First-principles data

r²SCAN run on MoCrAl3Si (Pc, No. 7) finished: maximum on-site magnetic moment = 2.73 μB, spontaneous magnetization = 0.00 T, magnitude of the spin polarisation P at the Fermi energy = 0.00 %, energy change from FM to the most stable non-FM ordering = -113 meV per magnetic atom
r²SCAN run on ZrVSi (I4/mmm) finished: bulk modulus B = 143 GPa
HSEsol run on LaNiF6 (R-3, No. 148) finished: mean atomic volume = 11.4 Å^3/atom
HSE06 run on Sr9Y2Bi2Se9 (C2/m, No. 12) finished: calculated minimum vertical gap between the valence and conduction bands = 1.64 eV, calculated E_g (with SOC) = 1.21 eV
r2SCAN+rVV10 run on Li2BeGeTe4 (I-4, No. 82) finished: shear modulus G = 15 GPa, Young's modulus = 39 GPa
r²SCAN run on Na3Zr6N8 (P-3m1, No. 164) finished: E_f = -1.56 eV/atom
r²SCAN run on TiAl2Si(111) surface (I-4m2, No. 119) finished: surface formation energy = 1.54 J m-2
r2SCAN+rVV10 run on Hg3TeSe2 (Cc, No. 9) finished: net magnetic moment μ = 0.00 μB/atom